DFT results

| Crystal | Space group | System | Theory | Remark | Result |
|---|---|---|---|---|---|
| MgScZr2N4 | P4/mmm | - | r2SCAN | - | compression modulus 232 GPa |
| CoNiSi4 | P4/mmm | - | PBEsol | - | total magnetic moment per atom 0.0 Bohr magnetons per atom |
| ZnCoS2 | P-4m2 | - | r2SCAN | - | crystallographic density Dx 4.16 g/cm3; energy relative to competing phases 12 meV/atom; cohesive energy Ec 3.74 eV atom⁻¹ |
| pyrochlore Y2Pt2O7 | - | - | r2SCAN | - | total magnetic moment per atom 0.0 Bohr magnetons per atom |
| TeO2 | Pbcn | - | HSE06+D3 | - | total magnetic moment per atom 0.0 Bohr magnetons per atom |
| K2ZnSnTe4 | I-42m | - | r2SCAN+rVV10 | - | formation energy -0.8 eV atom⁻¹ |
| ordered Na2Sn0.5Ge0.5BrCl3 | Cm | - | r2SCAN+rVV10 | - | crystallographic density Dx 2.96 g/cm3; energy relative to competing phases 39 meV/atom; cohesive energy Ec 3.21 eV atom⁻¹ |
| (010) In3Te2S surface | Imm2 | - | r2SCAN | - | surface energy σ 0.2 J m⁻² |
| Si6As8Se3 | P31m | - | TASK | - | calculated TASK lowest direct band gap minus fundamental band gap 0.19 eV |
| (10-14) NaErO2 surface | R-3m | - | r2SCAN | 4f levels left out | ionization potential (IP) 4.7 eV |
| (01-12) NiMnF6 surface | R-3 | - | r2SCAN+U | - | surface energy σ 0.5 J m⁻² |
| Ca2ZnAs2 | Cmc2_1 | - | Boltzmann equation in r2SCAN | - | fraction of the phonon thermal conductivity carried by interband tunneling at 300 K (r2SCAN BTE) 7.42 %; lattice thermal conductivity anisotropy ratio κ_max/κ_min at 300 K (BTE, r2SCAN) 2.14; κ_lat along the lowest-conductivity axis (T = 300 K, BTE, r²SCAN) 1.60 W m-1 K-1; mean ratio of phonon line width to phonon frequency at 300 K (DFT-BTE, r2SCAN) 1.72 %; r²SCAN-calculated mean κph at 300 K 2.5 W m-1 K-1 |
| YZr4C4O | I4/m | spin-orbit: if heavy | r2SCAN | - | ρph(300 K) along the best-conducting direction (r2SCAN, SOC-corrected where applicable) 15.88 micro-ohm cm; resistivity along the most resistive direction divided by that along the least resistive (r²SCAN, any spin-orbit correction included) 1.57; Ziman resistivity ρe-ph at T = 77 K (r²SCAN plus SOC correction, if any) 1.29 micro-ohm cm; phonon-limited (1/ρ)(dρ/dT) at T = 300 K 0.491 % per K; electron transport relaxation time τtr at 300 K (Drude model, r2SCAN, incl. any SOC correction) 15.4 fs; bare plasma frequency from the r2SCAN functional, after any correction for spin-orbit effects 3.89 eV |
| SrYAlTiO6 | Pc | - | MS2 | - | formation energy -3.3 eV atom⁻¹ |
| LuTaC2 | R-3m | - | G0W0 from r2SCAN | - | τe at 2 eV (G₀W₀) 14.7 fs; inelastic mean free path of electrons at 2 eV from one-shot GW 8.6 nm; inelastic mean free path of electrons at 5 eV from one-shot GW 2.3 nm; τh at 2 eV (G₀W₀) 10.5 fs; hole λ_inel (2 eV, G₀W₀) 4.8 nm |
| FeF4 | Fdd2 | temperature: 300 | r2SCAN+U | - | four-phonon scattering fraction for heat-carrying modes at 300 K from the Boltzmann transport equation with r2SCAN+U 14.9 %; phonon mean free path at 50% cumulative lattice thermal conductivity at 300 K (BTE, r2SCAN+U) 12.4 nm |